{"formula": "Y5Si4", "sg": "Pnma", "xc": "r2SCAN meta-GGA", "ΔE_f [eV/atom]": -0.84}
{"formula": "Co₃Pt₇", "sg": "C2/m", "xc": "r2SCAN meta-GGA", "ΔE_f [eV/atom]": -0.12}
{"formula": "K₂AgVS₄", "sg": "Fddd", "xc": "r2SCAN meta-GGA", "ΔE_f [eV/atom]": -1.12}
{"formula": "Cs₄ZrTe₄", "sg": "P1̄", "xc": "r²SCAN+rVV10", "ΔE_f [eV/atom]": -1.28}
{"formula": "sodium lutetium germanate (NaLuGeO₄)", "sg": "Pnma", "xc": "HSE06 hybrid DFT", "ΔE_f [eV/atom]": -2.54}
{"formula": "Ca₂BiScO₆", "sg": "P2₁/c", "xc": "r2SCAN meta-GGA", "ΔE_f [eV/atom]": -2.68}
{"formula": "Be31CoO32", "sg": "Fmm2", "xc": "r2SCAN meta-GGA", "ΔE_f [eV/atom]": -2.88}
{"formula": "Mg2Ga2Se5", "sg": "P-3m1", "xc": "HSE06+D3", "ΔE_f [eV/atom]": -1.05}
{"formula": "Nb₇Zn₆", "sg": "R3̄m", "xc": "r2SCAN meta-GGA", "ΔE_f [eV/atom]": -0.13}
{"formula": "Sc31PdAg32", "sg": "Im-3m", "xc": "DFT (PBEsol)", "ΔE_f [eV/atom]": -0.31}
{"formula": "RaAl2O4", "sg": "P6322", "xc": "r²SCAN+rVV10", "ΔE_f [eV/atom]": -3.33}
{"formula": "Zr₄Pd₂N", "sg": "Fd3̄m", "xc": "r2SCAN meta-GGA", "ΔE_f [eV/atom]": -1.01}